First-principles data

When a defect pair of Al incorporated on the Si sublattice and C incorporated on the Si sublattice in low quartz (SiO₂) (charge 0, spin 1/2, about C1 symmetry, nucleus: O with 1 Si at 1.66 Å, with the most spin) is calculated with r2SCAN on HSE06 geometries, the electric quadrupole interaction constant eQV_zz/h of O-17 is -15.3 MHz and the Voronoi spin population of the atom is 0.901 electrons.